DFT results

Pd2PtCu5 (I4/mmm) / DFT (r2SCAN) / V_zz at the Pd nucleus 0.69 ×10²¹ V/m² / Pd quadrupolar coupling constant C_Q (absolute value) 11.0 MHz / highest nuclear quadrupole resonance frequency of palladium 3.29 MHz / V_zz at the Pt nucleus -0.56 ×10²¹ V/m² / electric field gradient asymmetry η at the platinum nucleus 0.00
NaOsO3 (Pnma), 189Os Mössbauer spectrum / DFT (r2SCAN) / nuclear quadrupole coupling constant of osmium -0.86 mm/s / V_zz at the Os nucleus -1.21 ×10²¹ V/m² / electric field gradient asymmetry η at the osmium nucleus 0.80
ThTe3 (thorium tritelluride) (P2_1/m, No. 11) / r2SCAN+rVV10 shifted to the HSE06 gap / direct optical absorption coefficient α at λ = 589 nm 9.8 per μm
Sr6RuIr2O12 (C2/m) / DFT (r2SCAN) / Ir quadrupolar coupling constant C_Q (absolute value) 303 MHz / highest nuclear quadrupole resonance frequency of iridium 151 MHz
U2Ni21B6 (Fm-3m) / DFT (r2SCAN) / real dielectric function ε_1(633 nm) -1.9
Ir1 Ni6 Zn1 (P4/mmm, No. 123) / r2SCAN + SOC / local orbital moment on Ir for spin quantisation along the c axis 0.135 Bohr magnetons / iridium orbital moment m_orb for S ∥ a 0.165 Bohr magnetons
film of Au (111) on BiOCl (001) / r2SCAN+rVV10 / interfacial distance 2.99 Å
Zr5MnFe4 (P4/mmm) / r2SCAN + SOC / MAE per unit volume 0.19 MJ/m³ / E_MCA 0.039 meV per magnetic atom
Cs1 Ir1 O6 Pu1 (C2/m, No. 12), 193Ir Mössbauer spectrum / DFT (r2SCAN) / nuclear quadrupole splitting of Ir -2.13 mm/s / V_zz at the Ir nucleus -13.1 ×10²¹ V/m² / electric field gradient asymmetry η at the iridium nucleus 0.58
Au1 Pd6 V2 (Fmmm, No. 69) / r2SCAN + SOC / V orbital moment for magnetization along the b axis 0.016 Bohr magnetons / Au orbital moment for magnetization along the b axis -0.011 Bohr magnetons / local orbital moment on V for spin quantisation along the c axis 0.020 Bohr magnetons
Eu1 Ga1 Ge1 (P6_3/mmc, No. 194) / r2SCAN+U / Θ_CW -2.8 K
Na2LiHgBr5 (Cmc21) / r2SCAN+rVV10 / V_zz at the Hg nucleus -9.62 ×10²¹ V/m² / electric field gradient asymmetry η at the mercury nucleus 0.19
BaGeIrO6 (P312) / DFT (r2SCAN) / √⟨u_c²⟩ of O at 298 K 0.095 Å / rms thermal displacement of O atoms normal to the c axis at 298 K 0.088 Å
cubic ZnS (110) deposited on SiGe (110), fit 2 / r2SCAN+rVV10 / interface dipole potential step -0.33 eV
LaSe2 (lanthanum diselenide) (P4/nmm, No. 129) / r2SCAN + SOC (remark: The undoped crystal's own electrons and holes change the coefficient by 10 μV/K or more up to 10²⁰ per cm³ at 300 K, up to 10²¹ at 600 K and up to 10²¹ at 900 K, and the second set's often at heavier doping and lower temperature too. Those values hang on the overlap, and on giving electrons and holes the same relaxation time. r2SCAN can close a real gap) / thermopower S (undoped, a direction, 300 K) 1 μV K⁻¹ / thermopower S (undoped, a direction, 900 K) 2 μV K⁻¹
Cr3 Pd2 (C2/m, No. 12) / DFT (r2SCAN) / V_zz at the Pd nucleus -3.73 ×10²¹ V/m² / electric field gradient asymmetry η at the palladium nucleus 0.98 / Pd quadrupolar coupling constant C_Q (absolute value) 59.6 MHz / highest nuclear quadrupole resonance frequency of palladium 15.8 MHz
Se4 Sn1 Sr3 (P4/mmm, No. 123) / r2SCAN + SOC (remark: The undoped crystal's own electrons and holes change the coefficient by 10 μV/K or more up to 10¹⁸ per cm³ at 900 K, and the second set's often at heavier doping and lower temperature too. Those values hang on the gap, and on giving electrons and holes the same relaxation time. r2SCAN usually makes a gap too narrow. HSE06 gives these bands a gap of 0.96 eV) / thermoelectric power of the undoped crystal parallel to the c axis at 900 K 12 μV K⁻¹
GeSe2 (germanium(IV) selenide) (Fdd2, No. 43) / r2SCAN+rVV10 and r2SCAN / polaronic electron mass 2.4 m_0 / hole-polaron mass m_pol 4.8 m_0
ZnIrTeO6 (P-31c) / r2SCAN shifted to the HSE06 gap / 589 nm refractive index 1.61
Cd2B2O5 (P-1), C on O's site, site 2i at 0.27 0.7 0.06 / r2SCAN with HSE06 band edges / transition level ε(-1/-2) measured down from the CBM 0.33 eV
Cu1 Fe2 Sc5 (I4/mcm, No. 140) / r2SCAN + SOC / local orbital moment on Fe for spin quantisation along the c axis 0.044 Bohr magnetons / iron orbital moment m_orb for S ∥ a 0.046 Bohr magnetons
CaIn2P2 (P63/mmc) / HSE06 + SOC / undoped electrical conductivity over relaxation time along the a axis at 600 K 6e-05 ×10¹⁸ per Ω m s / undoped electrical conductivity over relaxation time along the a axis at 900 K 0.0045 ×10¹⁸ per Ω m s / undoped conductivity σ along lattice vector c divided by scattering time τ at 600 K 0.00019 ×10¹⁸ per Ω m s / undoped conductivity σ along lattice vector c divided by scattering time τ at 900 K 0.013 ×10¹⁸ per Ω m s
Au4 Bi1 Sb1 (Amm2, No. 38) / DFT (r2SCAN) / V_zz at the Au nucleus 11.9 ×10²¹ V/m² / electric field gradient asymmetry η at the gold nucleus 0.35 / Au quadrupolar coupling constant C_Q (absolute value) 157 MHz / highest nuclear quadrupole resonance frequency of gold 80.1 MHz
Hg2 Ir1 O6 Rb2 (P-1, No. 2) / DFT (r2SCAN) / V_zz at the Hg nucleus -57.3 ×10²¹ V/m² / electric field gradient asymmetry η at the mercury nucleus 0.24
Ag1 O8 S2 Sc1 (C2/m, No. 12), electrons / HSE06 + SOC / maximum PF/τ at room temperature 9.6 ×10¹⁰ W/(m K² s) / maximum PF/τ at 600 K 17 ×10¹⁰ W/(m K² s) / maximum PF/τ at 900 K 20 ×10¹⁰ W/(m K² s)
Au1 Ti2 Zn2 (P4/mbm, No. 127), 197Au Mössbauer spectrum / DFT (r2SCAN) / nuclear quadrupole splitting of Au 2.30 mm/s / V_zz at the Au nucleus 21.7 ×10²¹ V/m² / electric field gradient asymmetry η at the gold nucleus 0.00
Fe1 La1 Mn1 P2 (I-4m2, No. 119) / r2SCAN + SOC / Mn orbital moment for magnetization along [1 −1 0] 0.012 Bohr magnetons / Fe orbital moment for magnetization along [1 −1 0] 0.063 Bohr magnetons / local orbital moment on Mn for spin quantisation along the c axis 0.020 Bohr magnetons / local orbital moment on Fe for spin quantisation along the c axis 0.060 Bohr magnetons
LaHBr2 (P63/mmc), electrons / HSE06 + SOC / maximum PF/τ at room temperature with a Seebeck coefficient of at least 100 μV/K in magnitude 5.2 ×10¹⁰ W/(m K² s)
cryolite-type sodium hexafluoronickelate(III) / r2SCAN+U / V_zz at the Ni nucleus -15.1 ×10²¹ V/m² / electric field gradient asymmetry η at the nickel nucleus 0.05 / Ni quadrupolar coupling constant C_Q (absolute value) 59.2 MHz / highest nuclear quadrupole resonance frequency of nickel 29.6 MHz
Au1 Ba2 Zn2 (C2/m, No. 12) / DFT (r2SCAN) / V_zz at the Au nucleus 27.9 ×10²¹ V/m² / electric field gradient asymmetry η at the gold nucleus 0.20 / Au quadrupolar coupling constant C_Q (absolute value) 369 MHz / highest nuclear quadrupole resonance frequency of gold 186 MHz
Eu1 Ge2 N4 Sr1 (I-4, No. 82) / r2SCAN+U / Curie point 3.2 K / T_MFA 4.2 K / Θ_CW 4.2 K / spin-wave stiffness constant D 1.4 meV Å²
Ca2AuN (Cmcm), holes / r2SCAN + SOC (remark: The undoped crystal's own electrons and holes change the coefficient by 10 μV/K or more up to 10²⁰ per cm³ at 300 K, up to 10²⁰ at 600 K and up to 10²¹ at 900 K, and the second set's often at heavier doping and lower temperature too. Those values, of which some even have their sign reversed, hang on the overlap, and on giving electrons and holes the same relaxation time. r2SCAN can close a real gap. HSE06 gives these bands no gap) / maximum PF/τ at room temperature 16 ×10¹⁰ W/(m K² s)